Computed values

When an ordered monolayer of the carboxylic acid C12H24O2 (R-COOH → RCOO* + H*, R = undecyl, H* on a surface anion) on uncoated rutile-phase TiO2(110) (5.23 molecules/nm², 2 per cell) is calculated with optB88-vdW on rev-vdW-DF2 geometries (remark: this kind of calculation missed its lab check; sensitive to the slab's thickness; such changes were mostly too negative; not every molecule is bonded to the surface; protons moved, so the layer isn't quite the equation's product), the change in work function on coating (the step in the vacuum level, with no band bending) is -2.04 eV.
When the dissociation of adsorbed RhCl3 into adsorbed RhCl2 and adsorbed Cl on the Si-terminated (011) surface of MnP-type RhSi (b < a < c setting) precovered with 20.2 Rh per nm² (periodic surface cell of 1.58 square nanometres) is calculated with harmonic transition-state theory on RPBE//rev-vdW-DF2 (remark: the saddle is mainly another motion than the bond's breaking; may be too fast, as any rise to the separated fragments isn't counted), the log10 of the reaction probability per collision from the gas (300 °C) is 0.0.
We ran DFT (r2SCAN) on Mg on Zr's site in amorphous Zr41Si11N48 (mean over sites) (remark: not checked against measurements; a learned potential made the glass) and found that its substitution energy (against bulk Mg and bulk Zr) is 1.43 eV.
We ran ωB97M-V//r2SCAN+rVV10 on the ligand transfer O* + SiF4 → O-SiF3* + F*, which hands F to a top Si atom (originally bonded to 4 O) on amorphous SiO2 (1.4 free OH per nm²) (in-plane supercell area: 1.45 nm2) (remark: not checked against measurements; one patch of a glass that a learned potential made; the site is in a strained three-membered ring; the surface is metastable, as it has a lower form) and found that its adsorption energy before reaction (negative if bound) is -0.50 eV and its reaction energy (from the separated reactants to the product) is -1.85 eV.
We ran r2SCAN+rVV10 on the reaction O-H* + O-Mg(OH)* → (O)2Mg* + H2O (condensation; following O-H* + MgCp2 → O-Mg(C5H5)* + CpH and then O-Mg(C5H5)* + H2O → O-Mg(OH)* + CpH; the grafted Mg is bonded to two O and one OH of the surface) on hydroxylated monoclinic HfO2 (-111) with terminal and bridging OH densities of 2.3 and 2.3 nm⁻² respectively (computational cell spanning 1.31 nm^2) (remark: not checked against measurements) and found that its activation barrier is 1.46 eV, its reverse barrier (from the adsorbed products) is 0.03 eV and its overall barrier (largest rise from any state to a later one, desorption included) is 2.76 eV.
We ran ωB97X-D3(BJ) on the TS of the protolysis VOCl3(g) + HCOOH(g) → VO(HCOO)Cl2(g) + HCl(g) (via the spin-singlet route) and found that its magnitude of the imaginary frequency is 122 cm-1 and its total Hirshfeld charge on the first reactant's atoms is -0.01 e.
We ran HSE06-D3(BJ)//r2SCAN+rVV10 on the etch step CCl4(g) → CCl3 (near the surface, with no covalent bond to it) + Cl (on 1 Ga) (CCl4 breaking its C-Cl bond) on unpassivated GaP(110) surface (in-plane supercell area: 1.25 nm2) (remark: not checked against measurements) and found that its adsorption energy before reaction (negative if bound) is -0.57 eV and its reaction energy (from the separated reactants to the product) is -0.25 eV.
We ran r2SCAN with half a core hole on an O atom (neighbours Ga at 1.82 Å (which has 4 O), In at 2.17 Å (6 O), Ga at 2.23 Å (6 O), In at 2.28 Å (6 O)) in amorphous indium-gallium oxide (2:1 In:Ga) (defect-free cell from quench 5, reconstructed into a lower-energy geometry, 1 eV spectral smearing, energy scale anchored to the experimental peak of ZnO) (remark: not checked against measurements; a learned potential made the glass) and found that its peak cross-section of the O K-edge absorption (1st of 2 peaks) is 1.35 Mb and its peak cross-section of the O K-edge absorption (2nd of 2 peaks) is 1.05 Mb.